Relaxed structures from a DFT study of an O vacancy near the interface of HfO2 on In-terminated InP(001)

They can include metastable forms and reference structures, such as a clean host or a free molecule. Learned potentials proposed many of the starting structures, and made any amorphous part.

A reaction's end (H4Hf40In48O90P40), relaxed in r2SCAN:
222
Lattice="11.8136 0 0 0 11.8136 0 -0.8021 0.7051 27.9106" pbc="T T T"
O 1.319 1.639 0.222
In 9.161 5.595 0.165
In 11.683 8.821 0.252
In 5.301 9.267 0.269
H 9.709 10.48 0.396
In 8.817 0.174 0.622
In 11.566 3.139 0.778
In 2.735 0.143 1.135
P 7.168 4.519 1.486
P 10.046 7.486 1.64
P 4.015 7.561 1.628
P 1.348 4.87 1.659
P 6.962 10.565 1.734
P 4.311 1.937 1.828
P 1.048 10.373 1.973
P 10.028 1.735 2.159
In 5.651 6.076 2.979
In 8.485 9.02 3.087
In 2.661 3.36 3.224
In 11.565 6.099 3.212
In 5.613 0.225 3.292
In 2.66 8.937 3.327
In 8.422 3.243 3.352
In 11.506 0.154 3.458
P 7.053 7.527 4.586
P 1.26 1.732 4.687
P 4.218 4.733 4.67
P 10.019 4.683 4.711
P 9.947 10.425 4.703
P 4.104 10.534 4.715
P 7.049 1.679 4.797
P 1.146 7.544 4.784
In 11.498 3.146 6.144
In 5.614 9.02 6.123
In 2.648 0.219 6.2
In 5.568 3.197 6.202
In 2.693 6.111 6.199
In 8.524 6.131 6.171
In 11.475 9.045 6.212
In 8.557 11.968 6.193
P 10.057 1.633 7.635
P 1.159 4.635 7.606
P 7.082 10.476 7.63
P 1.139 10.562 7.647
P 4.098 1.717 7.657
P 7.066 4.645 7.67
P 4.135 7.607 7.668
P 10.004 7.569 7.66
In 5.602 12.005 9.031
In 8.56 3.117 9.088
In 2.596 3.187 9.117
In 11.507 6.101 9.107
In 2.617 9.083 9.117
In 5.583 6.112 9.164
In 8.56 9.033 9.154
In 11.495 11.991 9.193
P 7.072 1.613 10.527
P 10.044 4.593 10.539
P 4.121 10.588 10.527
P 1.15 1.728 10.616
P 4.023 4.677 10.61
P 1.12 7.62 10.588
P 7.094 7.561 10.622
P 10.061 10.445 10.659
In 5.556 3.115 11.922
In 5.592 9.111 11.979
In 8.528 11.938 12.033
In 2.671 12.07 12.012
In -0.317 3.207 12.112
In 8.554 5.988 12.052
In 2.562 6.2 12.116
In -0.336 8.953 12.246
P 9.901 1.71 13.431
P 7.038 4.472 13.401
P 4.119 7.74 13.498
P 1.289 10.573 13.494
P 4.182 1.664 13.557
P 1.046 4.79 13.641
P 9.993 7.345 13.649
P 7.047 10.477 13.551
In 2.921 3.503 14.711
In 5.676 6.133 14.672
In 11.291 11.885 14.664
In 8.407 8.856 14.972
In 2.951 9.394 15.049
In 5.768 12.082 15.045
In 8.4 3.021 15.128
O 10.173 10.161 15.166
H -0.003 2.66 15.314
In -0.437 6.114 15.497
O 4.067 5.125 15.59
O 7.086 7.177 15.857
O 7.137 1.435 16.017
H 0.346 2.574 15.971
O 4.403 10.645 16.048
H 2.026 8.761 16.363
O 2.549 3.176 16.745
O -0.456 7.896 16.735
O -0.247 11.827 16.745
O 1.121 5.726 17.042
Hf 10.69 9.854 17.044
O 10.468 5.049 17.059
O 8.578 9.041 17.148
Hf 3.22 5.189 17.424
O 4.968 1.178 17.731
O 6.917 3.63 17.782
Hf 8.86 4.059 17.765
Hf 7.174 7.436 17.842
O 6.737 11.231 17.839
O 3.054 7.199 17.867
O 9.107 2.087 18.049
Hf 4.753 10.891 17.988
Hf 7.03 1.511 18.165
Hf 3.255 2.045 18.24
O 0.258 2.65 18.19
Hf 0.986 7.549 18.182
O 5.774 8.796 18.29
O 0.613 9.547 18.29
O 9.716 11.113 18.305
Hf 10.919 1.053 18.404
O 4.343 3.848 18.412
O 5.476 6.288 18.38
O 2.843 11.79 18.454
Hf 0.089 4.545 18.635
O 7.959 5.683 18.849
Hf 8.07 10.197 19.036
O 2.019 4.947 19.17
Hf 4.269 7.671 19.434
O 8.426 8.04 19.425
O 9.968 4.344 19.506
Hf 5.945 4.533 19.464
O -0.463 6.725 19.508
O 3.928 9.767 19.567
O 0.382 11.831 19.635
Hf 1.823 10.418 19.701
O 6.252 2.577 19.902
O 7.704 12.264 19.913
O 2.049 8.133 19.976
O 3.025 2.489 20.164
Hf 9.411 6.411 20.18
O 10.401 1.51 20.537
O 4.142 5.599 20.535
O 9.5 10.155 20.615
O 0.295 4.125 20.724
O 6.772 9.817 20.662
O 4.986 12.106 20.708
Hf 2.275 4.325 21.118
Hf 10.944 11.492 21.299
Hf 6.77 1.396 21.432
Hf 10.283 3.342 21.411
O 4.82 7.998 21.417
O 0.551 9.9 21.405
O 6.524 5.029 21.47
Hf 4.949 10.227 21.464
O 2.816 11.104 21.526
Hf 3.371 1.281 21.772
O 9.306 5.199 21.776
Hf 1.13 7.848 21.832
O 8.247 2.753 22.035
Hf 8.215 9.884 22.114
O 1.961 2.721 22.326
Hf 5.019 6.124 22.348
O 1.88 5.98 22.387
O 8.313 7.93 22.439
O 5 2.103 22.552
O 6.732 11.407 22.64
O 0.448 12.283 22.639
O -0.418 7.677 22.934
O 9.654 11.226 22.86
O 2.362 8.788 23.04
O 3.967 4.537 23.15
O -0.626 3.376 23.2
Hf 7.865 4.559 23.192
Hf 1.638 10.731 23.308
O 4.623 10.195 23.451
O 2.746 0.783 23.779
Hf 0.756 2.095 23.92
O 6.548 6.06 23.854
O 4.054 6.814 24.154
O 8.062 9.802 24.233
O 6.576 3.249 24.346
O 9.107 5.914 24.309
O -0.044 9.993 24.304
Hf 4.62 2.994 24.426
Hf 2.263 5.652 24.441
Hf 8.068 7.71 24.453
O 8.98 3.405 24.622
Hf 6.275 10.851 24.628
O 2.199 3.574 24.702
O 10.853 0.891 24.754
O 0.204 5.873 24.825
O 6.025 8.472 24.769
Hf 3.756 8.813 24.834
Hf 9.891 10.772 24.818
Hf -0.108 8.009 24.927
O 5.271 0.886 24.968
Hf 10.434 4.656 25.205
O 2.465 10.381 25.156
O 1.978 7.598 25.3
O 7.983 11.965 25.329
O 9.803 8.537 25.381
Hf 7.821 2.099 25.617
Hf 5.521 6.544 25.721
O -0.06 3.198 25.828
Hf 3.436 12.086 25.802
O 1.454 1.203 25.952
O 4.998 4.615 25.968
O 4.846 10.409 26.116
O 3.737 2.379 26.399
O 7.386 6.869 26.368
Hf -0.602 1.174 26.645
Hf 1.864 3.249 26.689
O 2.253 5.214 26.692
O 4.213 7.763 26.669
O 10.685 11.045 26.746
O 9.408 1.973 26.969
O 9.829 5.04 27.142
O 0.199 8.188 27.073
O 6.762 2.254 27.311
In 1.998 7.153 27.527
In 5.15 3.476 27.817
O 3.175 11.6 27.768

A reaction's end (H4Hf40In48O90P40), relaxed in r2SCAN:
222
Lattice="11.8136 0 0 0 11.8136 0 -0.8021 0.7051 27.9106" pbc="T T T"
In 9.192 5.579 0.116
O 1.279 1.614 0.218
In 5.288 9.198 0.227
In 11.619 8.84 0.266
In 8.835 0.169 0.61
H 9.808 10.482 0.556
In 11.543 3.133 0.726
In 2.73 0.111 1.102
P 7.168 4.543 1.447
P 3.98 7.537 1.608
P 10.013 7.466 1.636
P 1.3 4.856 1.674
P 6.953 10.545 1.67
P 4.285 1.936 1.78
P 1.038 10.368 1.964
P 10.017 1.757 2.145
In 5.642 6.082 2.959
In 8.467 9.031 3.068
In 5.613 0.223 3.236
In 2.664 3.352 3.212
In 11.535 6.113 3.224
In 8.408 3.268 3.328
In 2.655 8.935 3.315
In 11.5 0.168 3.434
P 7.039 7.539 4.572
P 1.25 1.743 4.675
P 4.211 4.74 4.654
P 9.998 4.692 4.713
P 9.939 10.438 4.681
P 4.103 10.548 4.685
P 7.03 1.69 4.759
P 1.136 7.556 4.779
In 11.489 3.158 6.137
In 5.608 9.04 6.11
In 2.649 0.232 6.183
In 8.545 0.175 6.166
In 5.563 3.207 6.19
In 2.689 6.122 6.191
In 8.513 6.155 6.17
In 11.467 9.065 6.205
P 10.044 1.645 7.622
P 1.147 4.654 7.594
P 7.078 10.5 7.613
P 1.136 10.582 7.639
P 4.09 1.733 7.65
P 7.059 4.662 7.664
P 4.132 7.626 7.655
P 9.999 7.592 7.66
In 5.604 12.027 9.026
In 8.562 3.14 9.082
In 2.579 3.206 9.108
In 11.506 6.12 9.11
In 2.619 9.104 9.112
In 5.587 6.143 9.161
In 8.562 9.072 9.15
In 11.484 12.008 9.189
P 7.081 1.632 10.522
P 10.051 4.604 10.547
P 4.126 10.61 10.525
P 1.125 1.756 10.612
P 4.01 4.706 10.586
P 1.117 7.648 10.586
P 7.105 7.598 10.62
P 10.051 10.478 10.678
In 5.553 3.147 11.885
In 8.57 6.02 12.048
In 5.617 9.157 11.989
In 2.652 12.093 11.99
In 2.571 6.231 12.11
In 8.541 11.995 12.068
In -0.333 3.213 12.154
In -0.332 8.979 12.257
P 7.012 4.528 13.358
P 4.179 1.687 13.507
P 9.874 1.754 13.528
P 4.138 7.777 13.484
P 1.278 10.614 13.493
P 1.049 4.83 13.639
P 7.065 10.518 13.596
P 10.01 7.356 13.678
In 2.953 3.541 14.649
In 5.709 6.198 14.679
In 11.274 11.882 14.712
In 8.422 8.866 15.003
In 2.914 9.39 15.036
In 5.725 12.124 15.045
In 8.307 3.157 15.177
O 10.263 10.084 15.218
H -0.115 2.673 15.427
O 4.098 5.168 15.579
In -0.441 6.119 15.555
H 0.424 2.531 15.924
O 7.127 7.182 15.898
O 6.944 1.638 16.017
O 4.328 10.688 16.036
H 1.96 8.59 16.236
O 2.493 3.23 16.671
O -0.246 11.83 16.783
O 10.65 4.769 17.004
O 11.247 7.777 16.97
O 1.122 5.753 17.053
Hf 10.725 9.819 17.112
O 8.599 9.09 17.165
Hf 3.133 5.2 17.341
O 4.845 1.239 17.771
Hf 8.919 4.152 17.84
O 6.693 11.335 17.76
O 9.04 2.037 17.914
O 3.138 7.176 17.891
Hf 7.309 7.457 17.902
O 6.955 3.81 18.013
Hf 4.708 10.961 17.963
Hf 6.956 1.62 18.149
Hf 3.044 2.044 18.238
O 5.803 8.837 18.24
O 0.72 9.479 18.24
O 0.638 2.401 18.313
Hf 0.99 7.464 18.343
O 9.721 11.128 18.303
Hf 10.86 1.063 18.417
O 4.208 3.9 18.398
O 2.777 11.789 18.466
Hf 0.178 4.284 18.591
O 5.76 6.344 18.703
O 8.546 5.954 18.815
Hf 8.002 10.315 18.992
O 1.933 5.111 19.212
O 10.149 3.852 19.372
Hf 4.363 7.742 19.403
O 8.31 8.269 19.514
Hf 5.723 4.468 19.593
O 3.952 9.808 19.553
O 0.309 11.732 19.61
Hf 1.812 10.386 19.709
O 6.125 2.532 19.927
O 7.661 12.309 19.875
O -0.425 7.077 19.961
O 2.125 8.156 20.017
O 3.001 2.52 20.17
O 10.392 1.464 20.55
Hf 9.394 6.885 20.54
O 4.076 5.524 20.612
O 9.492 10.209 20.595
O 0.294 4.114 20.725
O 6.721 9.91 20.654
O 4.946 12.115 20.754
Hf 2.249 4.362 21.16
Hf 10.955 11.481 21.315
Hf 6.723 1.382 21.437
Hf 10.269 3.329 21.379
O 4.841 7.988 21.411
O 0.529 9.869 21.412
O 6.449 4.969 21.527
Hf 4.899 10.234 21.472
O 2.795 11.087 21.534
O 9.252 5.15 21.602
Hf 3.331 1.285 21.776
Hf 0.975 7.788 21.767
O 8.221 2.72 22.026
Hf 8.2 9.921 22.053
O 8.464 7.889 22.25
O 1.943 2.736 22.347
O 1.821 5.979 22.43
Hf 4.982 6.138 22.378
O 4.954 2.127 22.553
O 0.472 12.276 22.641
O 6.716 11.415 22.66
O 9.607 11.26 22.845
O -0.535 7.652 22.941
Hf 7.832 4.507 23.148
O 2.238 8.721 23.081
O -0.649 3.398 23.224
O 3.918 4.563 23.203
Hf 1.634 10.683 23.307
O 4.574 10.164 23.457
O 2.764 0.787 23.789
O 6.563 6.089 23.819
Hf 0.746 2.085 23.928
O 8.083 9.731 24.126
O 9.116 5.86 24.18
O 4.051 6.831 24.18
O 6.534 3.258 24.326
O -0.075 9.984 24.281
Hf 4.578 2.997 24.422
Hf 8.104 7.657 24.404
Hf 2.257 5.649 24.482
O 8.923 3.363 24.634
Hf 6.278 10.785 24.614
O 10.843 0.872 24.737
O 2.173 3.568 24.723
O 6.076 8.481 24.73
O 0.197 5.878 24.826
Hf 9.871 10.752 24.789
Hf -0.094 8.009 24.923
Hf 3.715 8.806 24.868
O 5.319 0.87 24.979
Hf 10.437 4.599 25.115
O 2.433 10.376 25.17
O 9.792 8.489 25.347
O 7.97 11.87 25.347
O 1.984 7.576 25.409
Hf 7.741 2.034 25.581
Hf 5.547 6.567 25.714
O -0.084 3.171 25.832
Hf 3.454 12.077 25.788
O 1.443 1.184 25.955
O 4.975 4.645 25.961
O 4.831 10.392 26.086
O 7.455 6.862 26.292
O 3.736 2.366 26.382
Hf -0.632 1.146 26.632
Hf 1.849 3.212 26.705
O 2.214 5.181 26.728
O 4.316 7.813 26.677
O 10.655 11.017 26.714
O 9.351 1.894 26.938
O 9.829 5.015 27.076
O 0.106 8.178 27.076
O 6.746 2.255 27.294
In 1.827 7.075 27.62
In 5.146 3.496 27.797
O 3.189 11.577 27.752

A reaction's end (H4Hf40In48O90P40), relaxed in r2SCAN:
222
Lattice="11.8136 0 0 0 11.8136 0 -0.8021 0.7051 27.9106" pbc="T T T"
In 9.195 5.574 0.125
O 1.301 1.598 0.239
In 11.668 8.83 0.281
In 5.302 9.244 0.259
In 8.878 0.188 0.632
In 11.595 3.166 0.742
H 9.888 10.519 0.662
In 2.747 0.123 1.134
P 7.185 4.54 1.459
P 10.043 7.466 1.633
P 4.021 7.553 1.622
P 1.364 4.883 1.669
P 6.995 10.566 1.676
P 4.314 1.943 1.794
P 1.069 10.366 1.987
P 10.064 1.788 2.153
In 5.689 6.099 2.972
In 8.517 9.046 3.066
In 5.66 0.245 3.245
In 2.707 3.377 3.222
In 11.587 6.131 3.215
In 8.451 3.291 3.339
In 2.702 8.95 3.333
In 11.537 0.188 3.442
P 7.093 7.559 4.578
P 1.301 1.76 4.679
P 10.055 4.719 4.709
P 4.26 4.755 4.666
P 9.98 10.454 4.688
P 4.154 10.568 4.69
P 7.078 1.707 4.768
P 1.179 7.569 4.788
In 11.549 3.192 6.133
In 5.664 9.063 6.11
In 8.595 0.197 6.174
In 2.708 0.256 6.189
In 5.618 3.227 6.202
In 2.739 6.141 6.2
In 8.584 6.185 6.172
In 11.518 9.089 6.213
P 10.096 1.688 7.606
P 1.203 4.674 7.61
P 4.191 7.648 7.65
P 7.13 10.52 7.621
P 1.191 10.612 7.639
P 4.151 1.749 7.666
P 7.139 4.678 7.654
P 10.057 7.62 7.68
In 5.669 0.233 9.046
In 2.639 3.224 9.121
In 8.636 3.172 9.096
In -0.244 6.147 9.132
In 5.676 6.173 9.131
In 2.676 9.126 9.103
In 11.548 0.26 9.165
In 8.612 9.101 9.165
P 7.168 1.65 10.54
P 4.123 4.723 10.548
P 4.18 10.625 10.528
P 1.159 1.802 10.632
P 10.108 4.636 10.576
P 7.164 7.609 10.629
P 1.197 7.675 10.591
P 10.109 10.558 10.642
In 5.62 3.16 11.874
In 2.704 0.312 11.969
In 5.677 9.171 11.99
In 8.684 6.098 12.095
In 2.692 6.237 12.075
In 8.613 12.006 12.102
In -0.231 3.329 12.21
In -0.285 9.056 12.201
P 7.062 4.573 13.358
P 4.253 1.69 13.484
P 4.216 7.781 13.494
P 1.338 10.644 13.472
P 10.012 1.759 13.574
P 1.205 4.894 13.617
P 10.101 7.502 13.63
P 7.117 10.531 13.604
In 3.012 3.521 14.627
H 10.266 4.63 14.661
In 5.723 6.184 14.749
In 11.375 11.861 14.777
In 8.221 2.939 14.939
In 8.454 8.856 15.004
In 2.925 9.364 15.013
In 5.717 12.079 15.034
O 10.285 10.114 15.249
In 11.211 5.92 15.509
O 4.119 5.147 15.624
O 7.163 7.151 15.94
O 6.951 1.63 15.987
O 4.341 10.677 16.021
H 8.526 4.247 16.07
H 1.962 8.659 16.25
O 2.486 3.157 16.624
O -0.224 11.832 16.835
O 11.201 7.732 16.948
O 1.038 5.659 17.033
Hf 10.699 9.77 17.131
O 8.574 9.082 17.17
O 10.524 4.86 17.265
Hf 3.043 5.153 17.323
O 6.673 11.321 17.75
O 4.825 1.221 17.757
O 9.005 2.046 17.856
O 3.058 7.137 17.856
Hf 7.261 7.448 17.943
O 6.86 3.764 17.98
Hf 8.837 4.148 18.004
Hf 4.688 10.934 17.956
Hf 6.913 1.604 18.162
Hf 3.002 2.01 18.216
O 5.764 8.815 18.242
O 0.574 2.421 18.301
Hf 0.908 7.391 18.317
O 0.669 9.43 18.254
O 9.702 11.12 18.304
Hf 10.834 1.055 18.43
O 4.123 3.879 18.424
O 2.756 11.751 18.441
Hf 0.093 4.28 18.686
O 5.674 6.323 18.662
O 8.356 5.883 19.012
Hf 7.992 10.31 18.996
O 1.859 5.138 19.24
Hf 4.274 7.698 19.386
O 10.068 3.785 19.499
O 8.331 8.26 19.503
O 3.911 9.774 19.54
Hf 5.673 4.46 19.579
O 0.296 11.721 19.618
Hf 1.778 10.349 19.694
O 7.634 0.502 19.862
O 6.094 2.525 19.936
O -0.482 7.019 19.972
O 2.084 8.112 20.001
O 2.936 2.471 20.161
O 10.364 1.427 20.58
O 4.039 5.511 20.61
Hf 9.345 6.857 20.609
O 9.457 10.216 20.606
O 6.705 9.899 20.662
O 0.261 4.07 20.79
O 4.928 12.082 20.75
Hf 2.221 4.333 21.168
Hf 10.944 11.453 21.325
Hf 6.69 1.367 21.448
O 4.813 7.962 21.387
O 0.507 9.838 21.405
Hf 10.23 3.27 21.465
O 6.421 4.952 21.527
Hf 4.864 10.191 21.453
O 2.77 11.059 21.525
O 9.243 5.119 21.689
Hf 3.304 1.254 21.766
Hf 0.953 7.761 21.759
O 8.19 2.689 22.059
Hf 8.177 9.919 22.073
O 8.427 7.876 22.268
O 1.94 2.712 22.369
O 1.797 5.955 22.431
Hf 4.961 6.119 22.371
O 4.928 2.1 22.549
O 6.727 11.421 22.678
O 0.462 12.254 22.65
O -0.558 7.634 22.942
O 9.608 11.228 22.868
O 2.238 8.705 23.053
O 3.899 4.543 23.199
Hf 7.802 4.499 23.174
O -0.65 3.373 23.29
Hf 1.618 10.653 23.306
O 4.578 10.14 23.445
O 2.755 0.758 23.79
O 6.54 6.077 23.829
Hf 0.751 2.048 23.955
O 8.064 9.712 24.144
O 9.088 5.853 24.232
O 4.037 6.807 24.172
O 6.505 3.233 24.333
O -0.086 9.955 24.29
Hf 4.55 2.974 24.417
Hf 8.079 7.643 24.438
Hf 2.237 5.63 24.473
O 8.895 3.351 24.647
Hf 6.264 10.771 24.623
O 2.162 3.549 24.733
O 10.843 0.852 24.759
O 0.177 5.855 24.83
O 6.045 8.462 24.754
Hf 9.862 10.732 24.813
Hf -0.12 7.979 24.931
Hf 3.703 8.784 24.856
O 5.307 0.847 24.985
Hf 10.426 4.572 25.127
O 2.427 10.355 25.165
O 1.962 7.562 25.366
O 9.774 8.477 25.375
O 7.957 11.845 25.369
Hf 7.716 2.011 25.586
Hf 5.517 6.541 25.722
Hf 3.439 12.058 25.792
O -0.091 3.164 25.879
O 1.435 1.174 25.954
O 4.965 4.622 25.969
O 4.814 10.369 26.098
O 7.421 6.856 26.317
O 3.728 2.347 26.382
Hf -0.637 1.136 26.657
Hf 1.852 3.21 26.717
O 2.217 5.178 26.72
O 4.243 7.759 26.671
O 10.655 11.003 26.733
O 9.338 1.87 26.935
O 9.833 5.009 27.096
O 0.148 8.175 27.077
O 6.745 2.247 27.305
In 1.912 7.104 27.584
In 5.15 3.486 27.804
O 3.182 11.584 27.761

A reaction's end (H4Hf40In48O90P40), relaxed in HSE06:
222
Lattice="11.8136 0 0 0 11.8136 0 -0.8021 0.7051 27.9106" pbc="T T T"
In 9.184 5.593 0.132
O 1.297 1.629 0.217
In 11.691 8.834 0.277
In 5.301 9.305 0.283
In 8.853 0.199 0.647
H 9.82 10.517 0.609
In 11.585 3.17 0.76
In 2.738 0.15 1.132
P 7.188 4.538 1.479
P 10.051 7.479 1.634
P 4.029 7.568 1.604
P 1.355 4.879 1.683
P 6.984 10.581 1.724
P 4.314 1.942 1.819
P 1.064 10.384 1.984
P 10.055 1.784 2.159
In 5.668 6.097 2.969
In 8.505 9.034 3.075
In 2.684 3.366 3.232
In 11.567 6.118 3.221
In 5.632 0.242 3.283
In 8.441 3.278 3.349
In 2.685 8.945 3.317
In 11.514 0.178 3.447
P 7.067 7.55 4.577
P 1.27 1.748 4.685
P 10.03 4.706 4.72
P 4.234 4.754 4.663
P 9.959 10.448 4.693
P 4.12 10.553 4.702
P 7.061 1.707 4.782
P 1.161 7.566 4.775
In 11.51 3.165 6.142
In 5.629 9.044 6.114
In 2.663 0.236 6.192
In 8.564 0.18 6.179
In 5.583 3.22 6.198
In 2.704 6.131 6.192
In 8.535 6.161 6.171
In 11.49 9.069 6.203
P 4.107 1.74 7.648
P 10.062 1.655 7.624
P 1.165 4.662 7.596
P 7.092 10.506 7.618
P 1.152 10.585 7.641
P 7.079 4.672 7.664
P 4.147 7.632 7.654
P 10.018 7.599 7.657
In 5.612 12.03 9.025
In 8.576 3.145 9.08
In 2.594 3.209 9.104
In 11.515 6.121 9.106
In 2.632 9.105 9.109
In 8.575 9.072 9.143
In 5.6 6.148 9.153
In 11.497 12.012 9.182
P 7.091 1.638 10.513
P 10.059 4.609 10.544
P 4.132 10.612 10.52
P 1.133 1.761 10.601
P 4.023 4.712 10.574
P 1.126 7.648 10.578
P 7.118 7.597 10.609
P 10.063 10.481 10.665
In 5.563 3.156 11.868
In 8.575 6.021 12.043
In 5.624 9.15 11.971
In 8.549 11.993 12.049
In 2.65 12.093 11.976
In -0.328 3.212 12.143
In 2.573 6.227 12.097
In -0.329 8.975 12.24
P 7.012 4.533 13.349
P 4.179 1.698 13.475
P 9.879 1.748 13.51
P 4.14 7.774 13.461
P 1.27 10.615 13.475
P 1.053 4.827 13.626
P 7.073 10.511 13.567
P 10.01 7.36 13.669
In 2.953 3.537 14.638
In 5.695 6.192 14.67
In 11.259 11.868 14.7
In 8.414 8.863 14.995
In 2.929 9.407 14.998
In 5.725 12.125 14.99
In 8.286 3.128 15.165
O 10.243 10.083 15.205
H -0.096 2.666 15.369
In 11.361 6.113 15.545
O 4.085 5.165 15.568
H 0.421 2.522 15.893
O 7.1 7.181 15.889
O 6.916 1.614 16.008
O 4.341 10.714 15.99
H 2.027 8.653 16.257
O 2.489 3.215 16.653
O -0.284 11.825 16.767
O 11.258 7.784 16.936
O 10.627 4.765 16.983
O 1.096 5.745 17.052
Hf 10.706 9.818 17.099
O 8.586 9.078 17.156
Hf 3.107 5.182 17.328
O 4.83 1.227 17.784
Hf 8.898 4.146 17.825
O 6.673 11.326 17.778
O 9.019 2.031 17.904
O 3.113 7.152 17.891
Hf 7.292 7.459 17.892
Hf 4.692 10.956 17.928
O 6.942 3.8 18.025
Hf 6.934 1.612 18.149
Hf 3.03 2.036 18.232
O 5.767 8.828 18.212
O 0.695 9.476 18.236
O 0.604 2.396 18.285
Hf 0.967 7.466 18.335
O 9.706 11.115 18.302
Hf 10.832 1.056 18.411
O 4.193 3.893 18.386
O 2.762 11.778 18.439
Hf 0.152 4.276 18.573
O 5.752 6.347 18.732
O 8.538 5.964 18.788
Hf 7.987 10.32 19.012
O 1.92 5.072 19.19
O 10.126 3.848 19.355
Hf 4.349 7.753 19.377
O 8.281 8.27 19.513
O 3.941 9.816 19.541
Hf 5.701 4.454 19.601
O 0.289 11.727 19.606
Hf 1.794 10.391 19.698
O 6.106 2.523 19.933
O -0.449 7.076 19.944
O 7.638 12.311 19.876
O 2.105 8.165 19.999
O 2.977 2.492 20.165
O 10.377 1.457 20.544
Hf 9.371 6.88 20.525
O 4.057 5.45 20.639
O 9.456 10.223 20.603
O 0.269 4.107 20.703
O 6.701 9.909 20.677
O 4.941 12.108 20.804
Hf 2.219 4.336 21.136
Hf 10.939 11.476 21.311
Hf 6.706 1.377 21.449
Hf 10.25 3.326 21.367
O 4.814 7.96 21.382
O 0.516 9.868 21.409
O 6.442 4.966 21.53
Hf 4.871 10.216 21.467
O 2.778 11.089 21.525
O 9.238 5.152 21.596
Hf 3.324 1.283 21.792
Hf 0.991 7.795 21.769
O 8.212 2.725 22.027
Hf 8.185 9.921 22.079
O 1.932 2.732 22.345
O 8.462 7.892 22.259
O 1.828 5.967 22.411
Hf 4.968 6.117 22.375
O 4.941 2.135 22.57
O 0.448 12.27 22.639
O 6.744 11.433 22.69
O 9.624 11.213 22.863
O -0.5 7.653 22.957
O 2.263 8.739 23.048
Hf 7.829 4.501 23.15
O 11.145 3.379 23.207
O 3.931 4.561 23.265
Hf 1.613 10.679 23.303
O 4.602 10.143 23.457
O 2.733 0.766 23.783
O 6.556 6.083 23.822
Hf 0.721 2.082 23.92
O 9.104 5.855 24.192
O 4.049 6.826 24.168
O 8.065 9.721 24.15
O 6.55 3.231 24.34
O -0.076 9.972 24.307
Hf 4.598 2.995 24.448
Hf 8.091 7.648 24.421
Hf 2.247 5.643 24.461
O 8.925 3.369 24.644
Hf 6.266 10.789 24.632
O 2.139 3.564 24.712
O 10.831 0.854 24.757
O 0.182 5.866 24.836
O 6.059 8.466 24.77
Hf 9.867 10.738 24.812
Hf -0.102 7.996 24.937
Hf 3.717 8.795 24.864
O 5.278 0.849 24.986
Hf 10.422 4.605 25.148
O 2.439 10.369 25.156
O 1.971 7.573 25.352
O 9.785 8.479 25.36
O 7.962 11.87 25.361
Hf 7.771 2.032 25.604
Hf 5.532 6.547 25.713
O -0.102 3.161 25.83
Hf 3.424 12.072 25.788
O 1.431 1.189 25.951
O 5.013 4.619 26.005
O 4.815 10.378 26.117
O 7.44 6.85 26.308
O 3.721 2.372 26.384
Hf -0.629 1.146 26.644
Hf 1.843 3.224 26.682
O 2.225 5.192 26.706
O 4.243 7.742 26.66
O 10.65 11.013 26.743
O 9.358 1.897 26.956
O 9.833 5.023 27.114
O 0.174 8.184 27.09
O 6.75 2.24 27.309
In 1.938 7.11 27.57
In 5.165 3.482 27.826
O 3.169 11.612 27.765
